orthorhombic MgZrRh [Pnma, #62]
functional: r2SCAN
second-order elastic constant C44: 49.1 GPa
second-order elastic constant C55: 31.7 GPa
second-order elastic constant C66: 38.1 GPa